crystal	symmetry	method	spin moment of Ta [μB]	spin moment of Mn [μB]
TaMn2	P63/mmc	SCAN	0.01	2.53